{"compound": "Cr4AuGeC2", "space_group": "P-6m2", "system": "(11-20) surface, 4.3 Å film", "method": "r²SCAN", "electronic density of states near the Fermi level (within about 0.2 eV) [states/eV per atom]": 0.546, "spin polarization near the Fermi level [%]": 7.20, "largest local magnetic moment (spin contribution) [μ_B]": 2.550}
{"compound": "MnFe2PdNi2", "space_group": "#99", "system": "(110) facet, thickness t = 7.4 Å", "method": "GGA-PBEsol", "surface energy per unit area [J m-2]": 2.19}
{"compound": "Hf6Fe5Rh", "space_group": "#12", "method": "vdW-DF-C09", "electronic density of states near the Fermi level (within about 0.4 eV) [states/eV per atom]": 0.668, "spin polarization near the Fermi level [%]": 19.47, "largest local magnetic moment (spin contribution) [μ_B]": 0.285}
{"compound": "MnGaGe", "space_group": "#129", "system": "lead substitutional on germanium, 12.5% Pb doping", "method": "PBEsol+DMFT", "maximum PM-phase persistent d-shell moment [μ_B]": 2.752, "largest unscreened (instantaneous) d-shell local moment [μ_B]": 3.125}
{"compound": "SrH2S2", "space_group": "#164", "method": "HSE06+D3", "calculated Eg [eV]": 4.71}
{"compound": "Sc4RhPd3", "space_group": "#123", "system": "(110) facet, thickness t = 6.8 Å", "method": "HSE06", "remark": "doubtful", "electronic density of states near the Fermi level (within about 0.2 eV) [states/eV per atom]": 0.547}
{"compound": "ZrGeO4", "space_group": "I41/a", "method": "r²SCAN", "enthalpy of formation [eV atom⁻¹]": -2.85}
{"compound": "Hf3PtS4Te4", "space_group": "#10", "system": "free-standing 2D crystal, 1 layer thick", "method": "rVV10", "electronic density of states near the Fermi level (within about 0.2 eV) [states/eV per atom]": 0.306}
{"compound": "Mg7PbS4Se2Te2", "space_group": "I4mm", "method": "TASK", "calculated Eg [eV]": 2.37}
{"compound": "La2TeH4", "space_group": "R-3m", "system": "neutral La vacancy, 49-atom cell", "method": "r²SCAN", "mean radial displacement of the defect's first coordination shell (positive outward) [Å]": 0.350, "maximum host-atom displacement [Å]": 0.689}
{"compound": "La2AgCu", "space_group": "#26", "system": "(110) facet, thickness t = 7.3 Å", "method": "GGA-PBEsol", "WF [eV]": 3.79}
{"compound": "Zr3In", "space_group": "#194", "system": "neutral zirconium on the indium site (site 1 of 2), in the zirconium-rich limit, using a cell of 32 atoms", "method": "r2SCAN+D3(BJ)-ATM", "formation energy [eV]": 0.44}
{"compound": "HfCoAl", "space_group": "#157", "system": "gallium substitutional on cobalt (9-fold site), substituted fraction x = 1/9", "method": "MACE-MPA-0 (machine-learned potential)", "ΔE_sub [eV]": 0.08}
{"compound": "TiIr2", "space_group": "#227", "method": "vdW-DF2", "electronic density of states near the Fermi level (within about 0.4 eV) [states/eV per atom]": 1.280}
{"compound": "Mn2Pt10AsP", "space_group": "#139", "method": "SevenNet-l3i5 (machine-learned potential)", "S-wave velocity of the polycrystalline material [km/s]": 1.493, "elastic-constant Debye temperature TD [K]": 200.9}
{"compound": "ScZr3Cu4", "space_group": "#123", "system": "(110) facet, thickness t = 4.5 Å", "method": "optB88-vdW", "remark": "doubtful: it includes the strain energy of another functional's geometry", "surface energy per unit area [J m-2]": 1.66}
{"compound": "CaRh2GaGe", "space_group": "#107", "system": "(100) facet, thickness t = 10.4 Å", "method": "HSE06", "remark": "doubtful: it includes the strain energy of another functional's geometry", "surface energy per unit area [J m-2]": 1.55}
{"compound": "PtAs", "space_group": "#164", "method": "N12", "electronic density of states near the Fermi level (within about 0.4 eV) [states/eV per atom]": 0.409}
{"compound": "Hf2TaNbGe2", "space_group": "#71", "method": "HSE03", "electronic density of states near the Fermi level (within about 0.2 eV) [states/eV per atom]": 0.364}
{"compound": "Rb2ZrCl4Br2", "space_group": "#87", "system": "(101) facet, thickness t = 11.9 Å", "method": "GAM", "conduction band minimum below the vacuum level [eV]": 3.36}
{"compound": "Cs2SnCl2I2", "space_group": "#139", "method": "GGA-PBEsol", "second-order elastic constant C13 [GPa]": 5.16, "second-order elastic constant C33 [GPa]": 26.66, "second-order elastic constant C44 [GPa]": 2.17, "Poisson's ratio (Voigt–Reuss–Hill average)": 0.326}
{"compound": "Zr6IrTe2", "space_group": "#157", "system": "titanium substitutional on zirconium (14-fold site), substituted fraction x = 1/18", "method": "r2SCAN+SOC", "electronic density of states near the Fermi level (within about 0.4 eV) [states/eV per atom]": 0.645}
{"compound": "FeCo3Ga2", "space_group": "P4/mmm", "system": "(110) surface, 4.0 Å film", "method": "GGA-PBEsol", "electronic density of states near the Fermi level (within about 0.2 eV) [states/eV per atom]": 1.270, "spin polarization near the Fermi level [%]": -59.92, "largest local magnetic moment (spin contribution) [μ_B]": 2.708}
{"compound": "Lu3NiGa2Ge3", "space_group": "#189", "method": "BEEF-vdW", "electronic density of states near the Fermi level (within about 0.4 eV) [states/eV per atom]": 0.454}